Computed values

adsorbate-free θ-phase TaN(0001) with Ta as the top layer, ordered monolayer of the amine C6H7N (R-NH2 → RNH2*, R = phenyl), coverage 4.48 molecules nm⁻², 2 per surface cell by rev-vdW-DF2 (remark: not checked against measurements) => surface work function prior to functionalisation 5.28 eV
Ta(110) (clean surface), ordered monolayer of the carboxylic acid C12H24O2 (R-COOH → RCOO* + ½ H2, R = undecyl), coverage 4.35 molecules nm⁻², 1 per surface cell by rev-vdW-DF2 (remark: not checked against measurements) => surface work function prior to functionalisation 4.98 eV
pristine (100) face of TiN, ordered monolayer of the sulfonic acid C10H5F17O3S (R-SO3H → RSO3* + ½ H2, R = 1H,1H,2H,2H-perfluorodecyl), coverage 3.2 molecules nm⁻², 2 per surface cell by optB88-vdW on rev-vdW-DF2 geometries (remark: not checked against measurements; noisy by about 0.05 eV) => surface work function prior to functionalisation 3.19 eV
Ti(0001) (clean surface), ordered monolayer of the amine C8H19N (R-NH2 → RNH2*, R = octyl), coverage 4.49 molecules nm⁻², 1 per surface cell by rev-vdW-DF2 (remark: not checked against measurements; r2SCAN+rVV10's magnetism here may be an artefact) => surface work function prior to functionalisation 4.59 eV
Ir(111) (clean surface), ordered monolayer of the phosphonic acid C12H11O3P (R-PO(OH)2 → RPO3H* + ½ H2, R = biphenyl-4-yl), coverage 3.93 molecules nm⁻², 2 per surface cell by rev-vdW-DF2 (remark: not checked against measurements) => surface work function prior to functionalisation 5.80 eV
Cu(100) (clean surface), ordered monolayer of the thiol C6HF5S (R-SH → RS* + ½ H2, R = pentafluorophenyl), coverage 2.63 molecules nm⁻², 1 per surface cell by optB88-vdW on rev-vdW-DF2 geometries (remark: not checked against measurements; noisy by about 0.05 eV) => surface work function prior to functionalisation 4.83 eV
pristine (110) face of RuAl, ordered monolayer of the carboxylic acid C19H38O2 (R-COOH → RCOO* + ½ H2, R = octadecyl), coverage 3.99 molecules nm⁻², 1 per surface cell by optB88-vdW on rev-vdW-DF2 geometries (remark: not checked against measurements; r2SCAN+rVV10's magnetism here may be an artefact; noisy by about 0.05 eV) => surface work function prior to functionalisation 4.91 eV
pristine (110) face of RuO2, ordered monolayer of the carboxylic acid C5H10O2 (R-COOH → RCOO* + H*, R = butyl, H* on a surface anion), coverage 5.1 molecules nm⁻², 2 per surface cell by BEEF-vdW on rev-vdW-DF2 geometries (remark: not checked against measurements; r2SCAN+rVV10's magnetism here may be an artefact) => surface work function prior to functionalisation 5.78 eV
uncovered β-Mo2N (001) surface, ordered monolayer of the carboxylic acid C7H6O2 (R-COOH → RCOO* + ½ H2, R = phenyl), coverage 3.69 molecules nm⁻², 2 per surface cell by optB88-vdW on rev-vdW-DF2 geometries (remark: not checked against measurements; r2SCAN+rVV10's magnetism here may be an artefact; noisy by about 0.05 eV) => surface work function prior to functionalisation 4.15 eV
bare Al(111), ordered monolayer of the phosphonic acid C18H39O3P (R-PO(OH)2 → RPO3* + H2, R = octadecyl), 4.84 molecules per nm², 1 per cell by rev-vdW-DF2 (remark: not checked against measurements) => surface work function prior to functionalisation 4.32 eV
Ru(0001) (clean surface), ordered monolayer of the thiol C6HF5S (R-SH → RS* + ½ H2, R = pentafluorophenyl), coverage 3.17 molecules nm⁻², 2 per surface cell by BEEF-vdW on rev-vdW-DF2 geometries (remark: not checked against measurements) => surface work function prior to functionalisation 5.23 eV
Ag(111) (clean surface), ordered monolayer of the thiol C6HF5S (R-SH → RS* + ½ H2, R = pentafluorophenyl), coverage 2.78 molecules nm⁻², 1 per surface cell by r2SCAN+rVV10 on rev-vdW-DF2 geometries (remark: not checked against measurements) => surface work function prior to functionalisation 4.53 eV
bare W(110), ordered monolayer of the thiol C6HF5S (R-SH → RS* + ½ H2, R = pentafluorophenyl), 3.54 molecules per nm², 2 per cell by rev-vdW-DF2 (remark: not checked against measurements) => surface work function prior to functionalisation 5.08 eV
Pt(111) (clean surface), ordered monolayer of the phosphonic acid C10H6F17O3P (R-PO(OH)2 → RPO3H* + ½ H2, R = 1H,1H,2H,2H-perfluorodecyl), coverage 3.75 molecules nm⁻², 1 per surface cell by optB88-vdW on rev-vdW-DF2 geometries (remark: not checked against measurements; noisy by about 0.05 eV) => surface work function prior to functionalisation 6.00 eV
Nb(110) (clean surface), ordered monolayer of the carboxylic acid C13H26O2 (R-COOH → RCOO* + ½ H2, R = dodecyl), coverage 4.34 molecules nm⁻², 1 per surface cell by r2SCAN+rVV10 on rev-vdW-DF2 geometries (remark: not checked against measurements) => surface work function prior to functionalisation 4.67 eV